First-principles data

[GGA-PBEsol] Cd7Cu (Fmmm): bulk modulus B_0 = 62 GPa
[r²SCAN] LuI3O9 (P21/c, #14), lattice parameters set to EuI3O9 values: bulk modulus B_0 = 24 GPa
[PET-OMAD-S (machine-learned potential)] TaNbN (Cm, #8): bulk modulus B_0 = 248 GPa
[r²SCAN] Y3NbO7 (Pnma, #62): bulk modulus B_0 = 139 GPa
[PET-MAD-S 1.6 (machine-learned potential)] Ta3Hg (Pm-3n, #223): bulk modulus B_0 = 177 GPa
[PET-OMAD-S+D3(BJ) (machine-learned potential)] C7H5As (Pc, #7): bulk modulus B_0 = 9 GPa
[GGA-PBEsol] LaTlSeTe (P-6m2, #187), lattice parameters set to YTlSeTe values: bulk modulus B_0 = 53 GPa
[MACE-MPA-0 (machine-learned potential)] Ti3Co2Cu (P-3m1, #164): bulk modulus B_0 = 150 GPa
[r²SCAN] Mg3AuIn2 (P4/mmm, #123): bulk modulus B_0 = 57 GPa
[r²SCAN] HgAlSbSe (R3m, #160): bulk modulus B_0 = 50 GPa
[HSE] FeIr3 (Pm-3m, #221), lattice parameters set to UIr3 values: bulk modulus B_0 = 144 GPa
[r²SCAN] La3Mg4Y (P4/mmm, #123), lattice parameters set to Sr3Mg4Y values: bulk modulus B_0 = 23 GPa
[r²SCAN] BaRuO3 (P21/m): bulk modulus B_0 = 130 GPa
[HSE] Ni5PbGe (P4/mmm, #123), lattice parameters set to Pt5PbGe values: bulk modulus B_0 = 28 GPa
[GGA-PBEsol] HfPt3 (Pm-3m), on the lattice of CrPt3: bulk modulus B_0 = 402 GPa
[SevenNet-0 (machine-learned potential)] Be3HgTe4 (P-43m, #215): bulk modulus B_0 = 51 GPa